DFT results

* a-HfO2 (6.7 OH/nm²), reaction O-H* + Hf(OiPr)4 → O-Hf(OiPr)3* + iPrOH (Hf(OiPr)4 = tetraisopropoxohafnium) at a full inhibitor layer of bis(dimethylamino)dimethylsilane (bound by SiMe2(NMe2)2 + H* → SiC4H12N* + C2H7N; 1.7 per nm²), 1.19 nm² cell: ωB97M-V//r2SCAN+rVV10 (remark: not checked against measurements; a surface atom is drawn up, over an unknown barrier; one patch of a glass that a learned potential made) energy of the adsorbed products relative to the separated reactants -0.53 eV, ΔE_rxn (separated reactants → separated products) 0.37 eV
* bare TiN(100), reaction [C4H9S]* + GaCl3 → Cl* + [C4H9S]GaCl2 at a full inhibitor layer of butanethiol (bound by BuSH → C4H9S* + ½ H2; 5.6 per nm²), less one molecule per cell,, 1.78 nm² cell: rev-vdW-DF2//r2SCAN+rVV10 (remark: not checked against measurements; in the adsorbed product the ligand only bridges to the surface; the reference layer relaxed to a lower form) energy of the adsorbed products relative to the separated reactants -0.97 eV
* amorphous SiO2 with 4.1 OH per nm², reaction C5H10F3OSi* + H* → C5H11F3OSi at a full inhibitor layer of (dimethylamino)dimethyl(3,3,3-trifluoropropyl)silane (bound by SiMe2(C2H4CF3)(NMe2) + H* → SiC5H10F3* + C2H7N; 2.1 per nm²), 1.45 nm² cell: HSE06-D3(BJ)//r2SCAN+rVV10 (remark: r2SCAN+rVV10 missed its lab check on layers' densities and losses; one patch of a glass that a learned potential made; the reference surface relaxed to a lower form; the slab has a lower form) ΔE_rxn to the adsorbed products 2.03 eV, ΔE_rxn to the separated products 2.90 eV, by-product desorption energy 0.88 eV